Calculated properties

[PBEsol] B2 CoAl in Pm-3m, Hf substituting for Al, 6.25% Hf: density of states within about 0.4 eV of the Fermi level = 0.548 states/eV per atom